Simulation summary

| Formula | Case | Method | Remark | Stable charge state at the VBM of GaN [e] | Stable charge state for the Fermi level at the GaN conduction band minimum [e] |
|---|---|---|---|---|---|
| an N vacancy with added O near the interface of SiO2 on GaN(1-100) | 0.5 Å into the GaN from interface 1 | r2SCAN meta-GGA | one site in one model; shallow levels aren't counted | 1 | -1 |
| V_O near the Al2O3/GaN(0001) interface | 4.8 Å into amorphous Al2O3 from interface 1 (Ga face, (0001), of GaN) | HISS | one site in one model; shallow levels aren't counted; a lower state of another sort isn't counted; a lower structure may be missing | 2 | 0.00 |
| a Ga vacancy with added 3 H near the interface of pseudomorphic Al0.25Ga0.75N on GaN(0001) | 4.2 Å into the Al0.25Ga0.75N from interface 1, the Ga face, (0001), of GaN against Al0.25Ga0.75N | HSE06 hybrid DFT | one site in one model; shallow levels aren't counted | 1 | 0.00 |
| a Si dangling bond (backed by three N) with added O near the interface of Si3N4 on the polar faces of GaN | 1.0 Å into the amorphous Si3N4 from interface 2, the N face, (000-1), of GaN against Si3N4 | HSE06 hybrid DFT | one site in one model; shallow levels aren't counted; a lower structure may be missing; the passivant also bonds to other atoms; its rebonding leaves an atom further out short of a bond | 1 | -1 |